Simulation summary

[r²SCAN+rVV10] hydroxylated monoclinic ZrO2(001), with 7.5 bridging OH per nm², band of the bend of OH bonded to two Zr (mixed with the antisymmetric Zr-O stretch of OH bonded to two Zr; the 3rd highest in wavenumber of 4 such; 4 modes per cell), 1.1 nm² cell (remark: such values missed their lab check in r2SCAN+rVV10; less sure, as it couples to atoms that were held): lowest harmonic normal-mode frequency within the band = 571 1/cm, harmonic wave number of the uppermost mode in the band = 597 1/cm